Simulation summary

Formula	Symmetry	System	Method	Calculated lowest direct band-gap energy E_dir [eV]
HfSn2O6	P-31m	on the lattice of HfPt2O6	HSE06 hybrid DFT	5.275